DFT results

SiBCN (amorphous, 8 at% H, model formula Si28B24N54C8H10), reaction Si-C + NH3 → Si-NH2 + H-C of one molecule with one Si-C bond, activated complex formed at one 1.81 Å bond taken as typical, where the attacked silicon bonds to 2 N and 2 C and the departing carbon to 2 B and 2 Si, making angles of 81°, 104° and 132° with the bond; r²SCAN+rVV10 (remark: the glass is a bond-switching model; other bonds change too; the attacked bond doesn't fully break); imaginary-mode wavenumber with the rest of the host held rigid 339 cm-1; distance between the attacked Si and the leaving C 1.95 Å; internuclear distance r between the attacked silicon and the nitrogen of the attacking molecule 1.94 Å; separation between the incoming molecule's N and the transferred H 1.59 Å; r(leaving C···transferred H) 1.15 Å